First-principles data

CsRbK2Sr4Bi4 (I4mm), -1.6% biaxial strain in the (001) plane | r²SCAN | optical absorption threshold at 10 per micron: 2.075 eV | R(589 nm): 29.24 % | index of refraction n for 589 nm light: 3.272 | extinction coefficient at 589 nm: 0.495 | index of refraction n for 193 nm light: 1.085 | extinction coefficient at 193 nm: 1.146
Cd6STe5 (P3m1) | HSE | optical absorption threshold at 10 per micron: 2.942 eV | R(589 nm): 22.66 % | index of refraction n for 589 nm light: 2.808 | extinction coefficient at 589 nm: 0.146 | index of refraction n for 193 nm light: 1.834 | extinction coefficient at 193 nm: 2.249
Sr2SH2 (P-3m1), +6.75% shear, axes [1-100] and [0001] | GGA-PBEsol | optical absorption threshold at 10 per micron: 3.091 eV | R(589 nm): 15.63 % | index of refraction n for 589 nm light: 2.308 | extinction coefficient at 589 nm: 0.000 | index of refraction n for 193 nm light: 2.070 | extinction coefficient at 193 nm: 1.437
TeSe3O8 (Pm), uniaxial strain ε = +1% along [010] | HSE06+D3(BJ) | optical absorption threshold at 10 per micron: 5.166 eV | R(589 nm): 12.38 % | index of refraction n for 589 nm light: 2.086 | extinction coefficient at 589 nm: 0.000 | index of refraction n for 193 nm light: 2.509 | extinction coefficient at 193 nm: 1.255
ScYC3N6 (Cm) | TASK | optical absorption threshold at 10 per micron: 4.065 eV | R(589 nm): 13.99 % | index of refraction n for 589 nm light: 2.195 | extinction coefficient at 589 nm: 0.000 | index of refraction n for 193 nm light: 1.995 | extinction coefficient at 193 nm: 1.091
wolframite indium orthoniobate | HSE | optical absorption threshold at 10 per micron: 5.209 eV | R(589 nm): 13.48 % | index of refraction n for 589 nm light: 2.161 | extinction coefficient at 589 nm: 0.000 | index of refraction n for 193 nm light: 2.581 | extinction coefficient at 193 nm: 1.454
CrSi2 (Fddd), +3.38% shear strain between [010] and [100] | PBE0-1/3 | optical absorption threshold at 10 per micron: 2.409 eV | R(589 nm): 45.27 % | index of refraction n for 589 nm light: 5.113 | extinction coefficient at 589 nm: 0.022 | index of refraction n for 193 nm light: 4.356 | extinction coefficient at 193 nm: 2.865 [experimental value: CrSi2 (P6222): refractive index 2.458 (at 400 nm, polycrystalline film)]
Sc2Sr2O5 (P4/mmm) | v2-sregTM | optical absorption threshold at 10 per micron: 4.304 eV | R(589 nm): 13.30 % | index of refraction n for 589 nm light: 2.148 | extinction coefficient at 589 nm: 0.000 | index of refraction n for 193 nm light: 2.274 | extinction coefficient at 193 nm: 1.475